Simulation summary

According to DFT (r2SCAN), the point defect Ca_Ba in BaGa3Al4 (space group No. 123) (1/4 substitution) has a substitution energy of 0.55 eV. According to PET-OMat-S (machine-learned potential), a substitutional vanadium impurity at the ruthenium site in CsCl-type RuAl (1/16 substitution) has a substitution energy of 0.57 eV. At the DFT (r2SCAN) level, the point defect V_Ca^0 in Ca2SnBi4 (space group No. 139) (28 atoms per supercell, pure elements as reference) (remark: doubtful) shows a formation energy of 2.36 eV. According to hybrid DFT (HSE06), a (110) thin film of VNi (~9 Å thick ({100} of the parent cubic lattice), outermost Ni replaced by Pt) has a calculated band gap of 0.00 eV.